Co2Pt5Zr in No. 139, spins alternating (001) planes / HSE12s (remark: doubtful: it includes the strain energy of another functional's geometry) / ΔE vs. the FM-initialized calculation: -23.74 meV per Co atom
CoK2Te2 in No. 72, spins alternating (010) planes / BLYP (remark: doubtful: it includes the strain energy of another functional's geometry) / ΔE vs. the FM-initialized calculation: -10.18 meV per Co atom
CoScC in No. 131, spins alternating (001) planes / DFT (LDA) (remark: doubtful: it includes the strain energy of another functional's geometry) / ΔE vs. the FM-initialized calculation: -1.47 meV per Co atom
Au5Co4 in No. 139, spins alternating (001) planes / DFT (LDA) (remark: doubtful: it includes the strain energy of another functional's geometry) / ΔE vs. the FM-initialized calculation: 255.4 meV per Co atom